## monoclinic In2GaAlS6 [Cm]
SevenNet-0 (machine-learned potential) results
V/N: 22 Å³/atom

## V$_2$Ba$_3$O$_7$ [#139]
SevenNet-0 (machine-learned potential) results
bulk modulus B: 90 GPa

## Co$_3$PO$_4$F$_3$ [#146]
MACE-MPA-0 (machine-learned potential) results
remark: doubtful: it relaxed to a cell whose proportions differ from the given one's by over 8%
Hill shear modulus: 15.10 GPa
Hill-averaged Young's modulus: 37.03 GPa
C$_{11}$: 37.06 GPa
C$_{12}$: 8.42 GPa
C$_{13}$: 19.05 GPa
C$_{33}$: 39.69 GPa

## Ca4Cr2O7 [Cmce]
PBE+U results
ΔH$_f$: -2.9 eV atom⁻¹

## GaInN$_2$ [#216]
DFT-PBE results
V/N: 14 Å³/atom

## Zr$_2$CN [#227]
DFT-PBE results
DOS within ~0.4 eV of E$_F$: 0.257 states/eV per atom
ΔE vs. R-3m order: 0.064 meV per atom

## Al$_2$GaP$_3$ [#156], in the GaAl$_2$As$_3$ lattice
HSE06@PBE results
theoretical band-gap energy: 2.0 eV

## Hf2SSe3, sheet, +3% biaxial strain in its plane
HSE06@PBE results
CBM depth below vacuum: 4.6 eV

## 3C-SiC [#216]
non-SCC DFTB (tight binding) results
total-energy difference E − E_R3m: -7.15 meV per atom

## W$_2$NbC$_3$ [#187], P3m1 atomic arrangement with 33% mixed pairs
PET-OMat-S (machine-learned potential) results
Hill shear modulus: 74.38 GPa
Hill-averaged Young's modulus: 203.5 GPa
Hill-averaged Poisson ratio: 0.368

## NbWSe4 [P-6m2]
vdW-DF-cx results
DOS within ~0.2 eV of E$_F$: 0.468 states/eV per atom

## NbHf$_3$S$_8$ [#10], uniaxial strain ∥ [010]: -1.5%
PBE+D3(BJ) results
DOS within ~0.4 eV of E$_F$: 0.231 states/eV per atom
energy relative to the unstrained structure: 2.244 meV per atom
uniaxial stress σ (positive in tension): -2.261 GPa